LaCoIr (Imma, orthorhombic), substitutional platinum impurity at the cobalt site, 25% Pt doping by LDA (VWN) -> average DOS within approximately ±0.4 eV of the Fermi level 1.001 states/eV per atom
1T-platinum(IV) sulfide, substitutional vanadium impurity at the platinum site, 25% V doping by PBEsol+DMFT -> largest paramagnetic-state d-shell local moment at long times 1.907 μ_B, maximum short-time (τ = 0) d-shell moment 2.474 μ_B
InB₂P₂As(112̄0) surface (P3m1, trigonal), 7.0 Å slab by HSE06 -> electron affinity χ 4.26 eV
Y₂CoAl₄Ge₂, (001) slab, about 10 Å thick, orientation given in the ordered crystal's axes, with lanthanum in place of the outermost yttrium by BEEF-vdW -> average DOS within approximately ±0.2 eV of the Fermi level 0.595 states/eV per atom